Relaxed structures from a DFT study of P on B's site at the B core of the 30° Shockley partial in BAs (F-43m)

They can include metastable forms and reference structures, such as a clean host or a free molecule. Learned potentials proposed many of the starting structures, and made any amorphous part.

The defect in the perfect supercell (As288B287P, charge +1, net moment 1 μB), relaxed in r2SCAN:
576
Lattice="17.5808 -16.5754 0 17.5808 16.5754 0 0 0 13.5337" pbc="T T T"
As 17.583 -14.501 0
B 19.536 -13.814 0
As 13.675 -11.737 0
As 19.532 -11.742 0.001
B 21.485 -11.054 0.001
B 15.628 -11.048 0
As 9.767 -8.977 0
As 15.626 -8.977 0
As 21.479 -8.983 0.002
B 11.721 -8.287 0
B 17.579 -8.288 0
B 23.432 -8.294 0.005
As 11.72 -6.216 0
As 17.576 -6.216 0
As 23.402 -6.219 0.015
B 7.816 -5.525 0
B 13.673 -5.526 0
B 19.527 -5.524 0.002
B 25.348 -5.518 0.035
As 7.815 -3.454 0
As 13.673 -3.455 0
As 19.53 -3.453 0
As 25.383 -3.446 0.003
As 31.266 -3.444 0.007
B 3.911 -2.763 0
B 9.768 -2.764 0
B 15.626 -2.764 0
B 21.482 -2.76 0.001
B 27.327 -2.724 0.034
As 3.909 -0.691 0
As 9.768 -0.693 0
As 15.627 -0.693 0
As 21.484 -0.688 0.001
As 27.339 -0.655 0.014
As 33.215 -0.684 0.002
B 0.006 0.002 0.001
B 5.862 -0.003 0
B 11.721 -0.004 0
B 17.58 -0.001 0
B 23.437 0.004 0.001
B 29.305 0.011 0.004
As 5.86 2.068 0
As 11.721 2.067 0
As 17.581 2.07 0
As 23.439 2.076 0
As 29.303 2.082 0.002
B 7.814 2.756 0.001
B 13.675 2.756 0
B 19.534 2.763 0
B 25.392 2.768 0.001
B 31.258 2.768 0.001
As 7.81 4.826 0.002
As 13.678 4.825 0.001
As 19.536 4.834 0
As 25.394 4.839 0
B 9.766 5.514 0.001
B 15.63 5.521 0
B 21.488 5.526 0
B 27.348 5.527 0
As 9.762 7.585 0.006
As 15.635 7.592 0.001
As 21.49 7.598 0
B 11.73 8.237 0.014
B 17.587 8.287 0
B 23.443 8.289 0
As 17.592 10.359 0.001
As 23.444 10.36 0
B 13.728 11.059 0.015
B 19.542 11.051 0
As 19.539 13.123 0
B 15.639 13.818 0.001
As 11.844 10.275 0.198
B 16.606 -13.811 1.692
As 16.604 -11.74 1.692
As 22.463 -11.744 1.692
B 18.556 -11.051 1.692
B 12.697 -11.048 1.692
As 12.697 -8.977 1.692
As 18.553 -8.979 1.693
As 24.412 -8.983 1.694
B 8.791 -8.287 1.692
B 14.65 -8.287 1.692
B 20.505 -8.289 1.694
As 8.792 -6.215 1.691
As 14.648 -6.216 1.692
As 20.495 -6.217 1.697
As 26.363 -6.22 1.699
B 10.744 -5.526 1.691
B 16.601 -5.526 1.692
B 22.441 -5.522 1.706
B 28.313 -5.517 1.733
As 4.887 -3.453 1.692
As 10.745 -3.454 1.692
As 16.602 -3.454 1.692
As 22.455 -3.45 1.694
As 28.327 -3.444 1.699
B 6.839 -2.764 1.692
B 12.697 -2.764 1.692
B 18.554 -2.762 1.692
B 24.41 -2.757 1.697
B 30.282 -2.756 1.695
As 0.982 -0.689 1.693
As 6.838 -0.693 1.692
As 12.698 -0.693 1.692
As 18.556 -0.691 1.692
As 24.412 -0.684 1.694
As 30.281 -0.683 1.694
B 2.934 0 1.692
B 8.792 -0.004 1.692
B 14.651 -0.004 1.692
B 20.508 0.001 1.692
B 26.361 0.019 1.705
B 32.235 0.004 1.693
As 2.931 2.072 1.692
As 8.791 2.067 1.693
As 14.652 2.067 1.692
As 20.51 2.073 1.692
As 26.367 2.086 1.697
As 32.233 2.075 1.692
B 4.885 2.76 1.692
B 10.744 2.756 1.692
B 16.605 2.76 1.692
B 22.463 2.765 1.692
B 28.324 2.768 1.694
As 10.744 4.825 1.694
As 16.607 4.831 1.692
As 22.465 4.836 1.692
As 28.325 4.839 1.692
B 6.836 5.521 1.693
B 12.702 5.502 1.698
B 18.559 5.524 1.692
B 24.417 5.528 1.692
As 12.711 7.569 1.71
As 18.562 7.596 1.692
As 24.419 7.599 1.692
B 8.786 8.283 1.695
B 14.66 8.282 1.694
B 20.514 8.288 1.692
As 14.684 10.357 1.71
As 20.517 10.36 1.692
B 16.63 11.053 1.699
B 22.469 11.051 1.692
As 16.614 13.125 1.695
B 18.565 13.815 1.692
As 17.582 -14.502 3.384
B 19.536 -13.813 3.384
As 13.674 -11.739 3.384
As 19.533 -11.741 3.384
B 21.487 -11.051 3.384
B 15.627 -11.05 3.384
As 9.767 -8.976 3.384
As 15.625 -8.978 3.384
As 21.484 -8.98 3.384
B 11.72 -8.287 3.383
B 17.578 -8.288 3.384
B 23.437 -8.288 3.385
As 11.72 -6.216 3.383
As 17.574 -6.216 3.385
As 23.432 -6.217 3.386
B 7.816 -5.525 3.383
B 13.672 -5.526 3.383
B 19.524 -5.525 3.387
B 25.386 -5.522 3.387
As 7.816 -3.454 3.383
As 13.673 -3.455 3.383
As 19.529 -3.453 3.384
As 25.39 -3.45 3.384
As 31.26 -3.449 3.386
B 3.911 -2.762 3.384
B 9.768 -2.764 3.383
B 15.626 -2.764 3.383
B 21.482 -2.759 3.386
B 27.343 -2.756 3.387
As 3.91 -0.691 3.384
As 9.768 -0.694 3.384
As 15.627 -0.694 3.383
As 21.483 -0.688 3.385
As 27.346 -0.682 3.386
As 33.212 -0.688 3.384
B 0.004 0.002 3.384
B 5.863 -0.001 3.384
B 11.721 -0.004 3.384
B 17.579 -0.001 3.383
B 23.436 0.004 3.385
B 29.301 0.005 3.385
As 5.861 2.07 3.384
As 11.722 2.067 3.384
As 17.581 2.07 3.383
As 23.439 2.076 3.384
As 29.301 2.077 3.384
B 7.814 2.759 3.384
B 13.677 2.753 3.386
B 19.534 2.763 3.383
B 25.391 2.771 3.387
B 31.255 2.765 3.384
As 7.813 4.83 3.384
As 13.68 4.821 3.388
As 19.536 4.834 3.383
As 25.393 4.841 3.385
B 9.766 5.52 3.384
B 15.631 5.52 3.384
B 21.488 5.526 3.383
B 27.347 5.528 3.384
As 9.765 7.591 3.386
As 15.635 7.592 3.386
As 21.491 7.598 3.383
B 11.719 8.281 3.387
B 17.587 8.287 3.384
B 23.443 8.29 3.383
As 11.726 10.356 3.405
As 17.596 10.359 3.388
As 23.445 10.361 3.383
B 13.681 11.054 3.387
B 19.546 11.051 3.386
As 19.54 13.123 3.384
B 15.633 13.816 3.384
B 16.605 -13.812 5.075
As 16.604 -11.74 5.075
As 22.463 -11.743 5.075
B 18.557 -11.051 5.075
B 12.697 -11.049 5.075
As 12.696 -8.978 5.075
As 18.555 -8.979 5.075
As 24.414 -8.98 5.075
B 8.791 -8.286 5.075
B 14.649 -8.288 5.075
B 20.508 -8.288 5.075
As 8.792 -6.215 5.075
As 14.647 -6.216 5.075
As 20.504 -6.216 5.075
As 26.366 -6.217 5.075
B 10.744 -5.526 5.075
B 16.598 -5.526 5.075
B 22.458 -5.523 5.075
B 28.317 -5.519 5.075
As 4.888 -3.453 5.075
As 10.745 -3.455 5.075
As 16.601 -3.454 5.075
As 22.46 -3.451 5.075
As 28.325 -3.448 5.075
B 6.84 -2.763 5.075
B 12.697 -2.765 5.075
B 18.553 -2.762 5.075
B 24.412 -2.759 5.075
B 30.279 -2.758 5.075
As 0.98 -0.689 5.075
As 6.839 -0.692 5.075
As 12.698 -0.694 5.075
As 18.555 -0.691 5.075
As 24.414 -0.687 5.075
As 30.279 -0.686 5.075
B 2.933 0 5.075
B 8.792 -0.003 5.075
B 14.652 -0.006 5.075
B 20.507 0.002 5.075
B 26.367 0.006 5.075
B 32.233 0.002 5.075
As 2.931 2.072 5.075
As 8.791 2.068 5.075
As 14.654 2.063 5.075
As 20.509 2.074 5.075
As 26.369 2.078 5.075
As 32.233 2.074 5.075
B 4.885 2.761 5.075
B 10.745 2.758 5.075
B 16.605 2.759 5.075
B 22.462 2.765 5.075
B 28.323 2.766 5.075
As 10.745 4.829 5.075
As 16.608 4.83 5.075
As 22.464 4.837 5.075
As 28.324 4.838 5.075
B 6.836 5.523 5.075
B 12.699 5.517 5.075
B 18.56 5.524 5.075
B 24.416 5.531 5.075
As 12.701 7.589 5.075
As 18.564 7.595 5.075
As 24.418 7.601 5.075
B 8.787 8.286 5.075
B 14.654 8.286 5.075
B 20.516 8.288 5.075
As 14.661 10.359 5.075
As 20.522 10.36 5.075
B 16.614 11.052 5.075
B 22.472 11.051 5.075
As 16.61 13.124 5.075
B 18.563 13.814 5.075
As 11.726 10.356 6.745
As 17.582 -14.502 6.766
B 19.536 -13.813 6.767
As 13.674 -11.739 6.766
As 19.533 -11.741 6.766
B 21.487 -11.051 6.766
B 15.627 -11.05 6.766
As 9.767 -8.976 6.767
As 15.625 -8.978 6.766
As 21.484 -8.98 6.766
B 11.72 -8.287 6.767
B 17.578 -8.288 6.766
B 23.437 -8.288 6.765
As 11.72 -6.216 6.767
As 17.574 -6.216 6.765
As 23.432 -6.216 6.765
B 7.816 -5.525 6.767
B 13.672 -5.526 6.767
B 19.524 -5.525 6.763
B 25.386 -5.523 6.763
As 7.816 -3.454 6.767
As 13.673 -3.455 6.767
As 19.529 -3.453 6.766
As 25.39 -3.45 6.766
As 31.26 -3.449 6.764
B 3.912 -2.762 6.766
B 9.768 -2.764 6.767
B 15.626 -2.764 6.767
B 21.482 -2.759 6.765
B 27.343 -2.756 6.763
As 3.91 -0.691 6.766
As 9.768 -0.694 6.767
As 15.627 -0.694 6.767
As 21.483 -0.688 6.766
As 27.346 -0.682 6.764
As 33.212 -0.688 6.766
B 0.004 0.002 6.766
B 5.863 -0.001 6.767
B 11.721 -0.004 6.767
B 17.579 -0.001 6.767
B 23.436 0.004 6.765
B 29.301 0.005 6.765
As 5.861 2.07 6.766
As 11.722 2.067 6.766
As 17.581 2.07 6.767
As 23.439 2.076 6.766
As 29.301 2.077 6.766
B 7.814 2.759 6.766
B 13.677 2.753 6.764
B 19.534 2.763 6.767
B 25.391 2.771 6.764
B 31.255 2.765 6.766
As 7.813 4.83 6.766
As 13.68 4.821 6.762
As 19.536 4.834 6.767
As 25.393 4.841 6.765
B 9.766 5.52 6.766
B 15.631 5.52 6.766
B 21.488 5.526 6.767
B 27.347 5.528 6.766
As 9.765 7.591 6.764
As 15.635 7.592 6.764
As 21.491 7.598 6.767
B 11.719 8.281 6.763
B 17.588 8.287 6.766
B 23.443 8.29 6.767
As 17.597 10.359 6.762
As 23.445 10.361 6.767
B 13.681 11.054 6.763
B 19.546 11.051 6.764
As 19.54 13.123 6.766
B 15.633 13.816 6.766
B 22.441 -5.522 8.445
B 28.314 -5.517 8.417
B 26.361 0.019 8.446
As 12.711 7.569 8.44
As 14.684 10.357 8.439
B 16.606 -13.811 8.458
As 16.604 -11.74 8.458
As 22.463 -11.744 8.458
B 18.556 -11.051 8.458
B 12.697 -11.048 8.458
As 12.697 -8.977 8.458
As 18.553 -8.979 8.458
As 24.412 -8.983 8.456
B 8.791 -8.287 8.459
B 14.65 -8.287 8.458
B 20.505 -8.289 8.456
As 8.792 -6.215 8.459
As 14.648 -6.216 8.459
As 20.495 -6.216 8.453
As 26.363 -6.22 8.452
B 10.744 -5.526 8.459
B 16.601 -5.526 8.458
As 4.887 -3.453 8.458
As 10.745 -3.454 8.459
As 16.602 -3.454 8.459
As 22.455 -3.45 8.456
As 28.327 -3.444 8.451
B 6.839 -2.764 8.459
B 12.697 -2.764 8.459
B 18.554 -2.762 8.458
B 24.41 -2.757 8.454
B 30.282 -2.756 8.455
As 0.982 -0.689 8.458
As 6.838 -0.693 8.458
As 12.698 -0.693 8.459
As 18.556 -0.691 8.458
As 24.412 -0.684 8.456
As 30.281 -0.683 8.456
B 2.934 0 8.458
B 8.792 -0.004 8.458
B 14.651 -0.004 8.459
B 20.508 0.001 8.458
B 32.235 0.004 8.457
As 2.932 2.072 8.458
As 8.791 2.067 8.458
As 14.652 2.067 8.458
As 20.51 2.073 8.458
As 26.367 2.086 8.454
As 32.233 2.075 8.458
B 4.885 2.76 8.458
B 10.744 2.756 8.458
B 16.605 2.76 8.459
B 22.463 2.765 8.458
B 28.324 2.768 8.456
As 10.744 4.825 8.456
As 16.607 4.831 8.458
As 22.465 4.836 8.459
As 28.325 4.839 8.458
B 6.836 5.521 8.458
B 12.703 5.502 8.452
B 18.559 5.524 8.459
B 24.417 5.528 8.458
As 18.562 7.596 8.458
As 24.419 7.599 8.459
B 8.786 8.283 8.455
B 14.66 8.282 8.456
B 20.514 8.288 8.459
As 20.517 10.36 8.458
B 16.63 11.054 8.451
B 22.469 11.051 8.459
As 16.614 13.125 8.455
B 18.565 13.815 8.458
As 11.845 10.275 9.951
As 17.583 -14.501 10.15
B 19.536 -13.814 10.15
As 13.675 -11.737 10.15
As 19.532 -11.742 10.15
B 21.485 -11.055 10.149
As 21.479 -8.983 10.148
B 23.432 -8.294 10.146
As 23.403 -6.219 10.135
B 19.527 -5.524 10.149
B 25.348 -5.518 10.116
As 19.53 -3.453 10.15
As 25.383 -3.446 10.148
As 31.267 -3.444 10.143
B 21.482 -2.76 10.149
B 27.327 -2.724 10.117
As 21.484 -0.688 10.15
As 27.339 -0.655 10.136
As 33.215 -0.684 10.149
B 0.006 0.002 10.149
B 23.437 0.004 10.149
B 29.305 0.011 10.146
As 5.86 2.068 10.15
As 23.439 2.076 10.15
As 29.303 2.082 10.148
B 7.814 2.756 10.15
B 25.392 2.768 10.149
B 31.258 2.768 10.149
As 7.81 4.826 10.149
As 13.678 4.825 10.149
B 9.766 5.514 10.149
As 9.762 7.585 10.144
As 15.635 7.592 10.149
B 11.73 8.237 10.136
As 17.592 10.359 10.149
B 13.728 11.059 10.135
B 15.639 13.818 10.149
B 15.628 -11.048 10.15
As 9.767 -8.977 10.15
As 15.626 -8.977 10.15
B 11.721 -8.287 10.15
B 17.579 -8.288 10.15
As 11.72 -6.216 10.15
As 17.576 -6.216 10.15
B 7.816 -5.525 10.15
B 13.673 -5.526 10.15
As 7.815 -3.454 10.15
As 13.673 -3.455 10.15
B 3.911 -2.763 10.15
B 9.768 -2.764 10.15
B 15.626 -2.764 10.15
As 3.909 -0.691 10.15
As 9.768 -0.693 10.15
As 15.627 -0.693 10.15
B 5.862 -0.003 10.15
B 11.721 -0.004 10.15
B 17.58 -0.001 10.15
As 11.721 2.067 10.15
As 17.581 2.07 10.15
B 13.675 2.756 10.15
B 19.534 2.763 10.15
As 19.536 4.834 10.15
As 25.394 4.839 10.15
B 15.63 5.521 10.15
B 21.488 5.526 10.15
B 27.348 5.527 10.15
As 21.49 7.598 10.15
B 17.587 8.287 10.15
B 23.443 8.289 10.15
As 23.444 10.36 10.15
B 19.542 11.051 10.15
As 19.539 13.123 10.15
B 16.61 -13.806 11.842
As 22.455 -11.753 11.842
As 16.606 -11.736 11.842
B 12.698 -11.048 11.842
B 18.558 -11.049 11.842
As 12.697 -8.977 11.842
As 18.555 -8.978 11.842
As 24.389 -9.009 11.842
B 8.791 -8.287 11.842
B 14.65 -8.287 11.842
B 20.508 -8.288 11.842
As 26.111 -6.31 11.842
As 8.792 -6.215 11.842
As 14.649 -6.216 11.842
As 20.5 -6.216 11.842
B 10.744 -5.526 11.842
B 16.601 -5.526 11.842
B 22.451 -5.522 11.842
P 28.316 -5.522 11.841
As 4.887 -3.453 11.842
As 10.744 -3.455 11.842
As 16.602 -3.454 11.842
As 22.456 -3.45 11.842
As 28.329 -3.19 11.842
B 6.839 -2.764 11.842
B 12.697 -2.764 11.842
B 18.555 -2.762 11.842
B 24.41 -2.757 11.842
B 30.322 -2.723 11.842
As 0.98 -0.69 11.842
As 6.838 -0.693 11.842
As 12.698 -0.694 11.842
As 18.556 -0.691 11.842
As 24.412 -0.684 11.842
As 30.298 -0.654 11.842
B 2.932 -0.002 11.842
B 8.792 -0.003 11.842
B 14.651 -0.004 11.842
B 20.509 0.001 11.842
B 26.364 0.011 11.842
B 32.251 0.019 11.842
As 2.929 2.068 11.842
As 8.791 2.068 11.842
As 14.652 2.067 11.842
As 20.51 2.073 11.842
As 26.368 2.082 11.842
As 32.239 2.085 11.842
B 4.88 2.754 11.842
B 10.744 2.756 11.842
B 16.605 2.76 11.842
B 22.463 2.765 11.842
B 28.324 2.767 11.842
As 10.744 4.828 11.842
As 16.607 4.831 11.842
As 22.465 4.836 11.842
As 28.325 4.838 11.842
B 6.825 5.5 11.842
B 12.7 5.513 11.842
B 18.559 5.524 11.842
B 24.417 5.528 11.842
As 12.707 7.584 11.842
As 18.562 7.596 11.842
As 24.419 7.599 11.842
B 8.765 8.233 11.842
B 14.659 8.283 11.842
B 20.515 8.288 11.842
As 14.668 10.355 11.842
As 20.517 10.36 11.842
B 16.617 11.052 11.842
B 22.469 11.051 11.842
As 16.611 13.124 11.842
B 18.564 13.814 11.842
